With ωB97X-D3(BJ), we obtain for the gas-phase protolysis Mo(CH2CHCH2)Cp(CO)2 + HCOOH → Mo(HCOO)Cp(CO)2 + CH3CHCH2 an activation entropy at 298 K and 1 bar (from separated reactants, singlet path) of -161.0 J/(mol K) and a zero-point contribution to the activation enthalpy (from separated reactants, singlet path) of -10.0 kJ/mol.

Calculations on the gas-phase reaction CoCp(CO) + SiH3NHSiH3 → CoH(N(SiH3)2)Cp(CO) (second reactant: a molecular model of an imide bridge; surface modeled: silicon nitride) with ωB97X-D3(BJ) yield an activation entropy at 298 K and 1 bar (from separated reactants, singlet path) of -215.7 J/(mol K) and a zero-point contribution to the activation enthalpy (from separated reactants, singlet path) of 0.0 kJ/mol.